Crystal; System; Theory; Remark; Result
gaseous HfMeF2; name: difluoro(methyl)hafnium; G0W0@ωB97X-D3(BJ)//ωB97X-D3(BJ); not checked against measurements; "ionisation energy of occupied level 7, counted from the highest, degenerate levels grouped 15.4 eV; ionisation energy of occupied level 8, counted from the highest, degenerate levels grouped 15.9 eV; ionisation energy of occupied level 9, counted from the highest, degenerate levels grouped 22.0 eV; ionisation energy of occupied level 10, counted from the highest, degenerate levels grouped 35.3 eV"
gaseous SiO(OH)2; name: dihydroxooxosilicon; G0W0@ωB97X-D3(BJ)//ωB97X-D3(BJ); -; "ionisation energy of occupied level 7, counted from the highest, degenerate levels grouped 15.9 eV; ionisation energy of occupied level 8, counted from the highest, degenerate levels grouped 18.4 eV"
gaseous Hf(NH3); name: amminehafnium; G0W0@ωB97X-D3(BJ)//ωB97X-D3(BJ); not checked against measurements; "ionisation energy of occupied level 7, counted from the highest, degenerate levels grouped 38.3 eV; ionisation energy of occupied level 8, counted from the highest, degenerate levels grouped 39.4 eV"
gaseous HfCl3(O2CH); name: trichloro(formato)hafnium; G0W0@ωB97X-D3(BJ)//ωB97X-D3(BJ); not checked against measurements; "ionisation energy of occupied level 7, counted from the highest, degenerate levels grouped 13.4 eV; ionisation energy of occupied level 8, counted from the highest, degenerate levels grouped 13.5 eV; ionisation energy of occupied level 9, counted from the highest, degenerate levels grouped 14.3 eV; ionisation energy of occupied level 10, counted from the highest, degenerate levels grouped 16.9 eV; ionisation energy of occupied level 11, counted from the highest, degenerate levels grouped 17.8 eV; ionisation energy of occupied level 12, counted from the highest, degenerate levels grouped 18.5 eV"
gaseous Au(N2); name: (dinitrogen)gold; G0W0@ωB97X-D3(BJ)//ωB97X-D3(BJ); not checked against measurements; ionisation energy of occupied level 7, counted from the highest, degenerate levels grouped 34.8 eV
gaseous ZnEt; name: ethylzinc; G0W0@ωB97X-D3(BJ)//ωB97X-D3(BJ); not checked against measurements; "ionisation energy of occupied level 7, counted from the highest, degenerate levels grouped 14.5 eV; ionisation energy of occupied level 8, counted from the highest, degenerate levels grouped 15.1 eV; ionisation energy of occupied level 9, counted from the highest, degenerate levels grouped 16.5 eV; ionisation energy of occupied level 10, counted from the highest, degenerate levels grouped 16.6 eV; ionisation energy of occupied level 11, counted from the highest, degenerate levels grouped 20.0 eV; ionisation energy of occupied level 12, counted from the highest, degenerate levels grouped 23.8 eV"
gaseous Pd(CO)2; name: dicarbonylpalladium; G0W0@ωB97X-D3(BJ)//ωB97X-D3(BJ); not checked against measurements; ionisation energy of occupied level 7, counted from the highest, degenerate levels grouped 35.7 eV
gaseous GeCl2Br2; name: dibromodichlorogermane; G0W0@ωB97X-D3(BJ)//ωB97X-D3(BJ); -; "ionisation energy of occupied level 7, counted from the highest, degenerate levels grouped 14.4 eV; ionisation energy of occupied level 8, counted from the highest, degenerate levels grouped 14.6 eV; ionisation energy of occupied level 9, counted from the highest, degenerate levels grouped 18.3 eV"